ZrN [Fm-3m], Ru migration by the vacancy mechanism, on N's site, paired with a vacancy of N by optB86b-vdW on r2SCAN geometries (remark: not checked against measurements) → solute–vacancy binding energy (positive = attractive) 0.02 eV
amorphous TiO2 with 4.1 OH/nm², reaction [C2H5O]* + Ru(EtCp)2 → EtCp* + [C2H5O]Ru(EtCp) (Ru(EtCp)2 = bis(ethylcyclopentadienyl)ruthenium) at a full inhibitor layer of ethanol (bound by EtOH + OH* → C2H5O* + H2O; 4.1 per nm²), surface cell area 1.46 nm², p = 10 Pa by transition-state theory on optB88-vdW//r2SCAN+rVV10 (remark: not checked against measurements; no saddle was found; one patch of a glass that a learned potential made; the products lie above the transition state; with estimated vibrations) → log10 of the net rate per site in s⁻¹ at 150 °C, for this reaction in the absence of competing ones -23.6, log10 of the net rate per site in s⁻¹ at 250 °C, for this reaction in the absence of competing ones -18.4, log10 of the net rate per site in s⁻¹ at 350 °C, for this reaction in the absence of competing ones -14.9
amorphous oxide with a metal composition of In:Ga:Zn = 3:1:1, O vacancy holding one H (charge 0; with one electron trapped on metals) by LAK on r2SCAN geometries (remark: not checked against measurements; a learned potential made the glass; such forms are almost never the stable ones; most sites may ionize in a larger cell) → standard deviation of the full EPR spectrum due to In, Ga and H hyperfine coupling, averaged over 5 sites 342.8 mT, σ of the entire EPR pattern (In, Ga and H hfs), min of 5 sites 148.1 mT, greatest overall electron spin resonance rms line width due to In, Ga and H hyperfine structure among 5 sites 496.5 mT, 1σ spread of ΔB_rms for the full ESR pattern from In, Ga and H hyperfine splittings (5 sites) 145.6 mT
reaction intermediate of Nb(CH3)3Cl2 + AlH3 → NbH(CH3)3Cl + AlH2Cl (ligand exchange, gas phase), singlet state, old and new bonds both present by ωB97X-D3(BJ) → separation of the aluminum and chlorine atoms between which the reaction forms a bond 2.22 Å, Mayer bond order for the aluminum–chlorine bond established in the course of the reaction 0.70
amorphous In-Ga-Zn oxide (In:Ga:Zn = 2:1:2), O atom (bonded to 1 Ga and 3 Zn; 3.26 Å from the defect) at an O vacancy (charge 0; the missing O was bonded to 1 In, 1 Ga and 1 Zn; nearest metals Ga at 1.6 Å, Zn at 1.6 Å, In at 2.0 Å, In at 3.5 Å and Ga at 3.6 Å) by LAK on r2SCAN geometries (remark: such values missed their lab check; a learned potential made the glass; the sign means little, as η is near 1) → C_Q(¹⁷O) 1.12 MHz
a free-standing (110) film of 8 cation layers cut from polar orthorhombic (Pca21) HfO2, polar axis c, with 1 H2O taken up on each face per 36 Å² cell by PBEsol on r2SCAN+rVV10 geometries (remark: the same calculation in r2SCAN+rVV10 missed its lab check) → E_surf (mean of both faces, relative to the crystal and free H2O at 0 K) 0.76 J/m^2, adsorption energy per H2O relative to the bare film (negative if favorable) -2.111 eV
neutral P atom interacting with a neutral Kr atom in vacuum, lowest-energy state found, with respect to the isolated atoms by scalar-relativistic PBE0 (remark: not checked against measurements) → interaction energy ΔE_int at 1.1 Å 76.86 eV, interaction energy ΔE_int at 1.2 Å 51.72 eV, interaction energy ΔE_int at 1.3 Å 34.63 eV, interaction energy ΔE_int at 1.4 Å 23.19 eV, interaction energy ΔE_int at 1.5 Å 15.61 eV, interaction energy ΔE_int at 1.6 Å 10.61 eV
amorphous oxide with a metal composition of In:Ga:Zn = 2:2:1, O atom (bonded to 2 Ga and 1 Zn; 3.50 Å from the defect) at interstitial H (charge -1; as a hydroxyl; nearest metals Zn at 2.5 Å, In at 2.7 Å, In at 2.8 Å, Ga at 2.9 Å and Zn at 2.9 Å) by r²SCAN (remark: such values missed their lab check; a learned potential made the glass; it may ionize in a larger cell; metals trap two of the electrons, and in HSE06 such forms are almost never as stable as charge +1; includes a lasting rearrangement of the glass) → C_Q(¹⁷O) 3.99 MHz, asymmetry parameter η of the electric field gradient tensor 0.43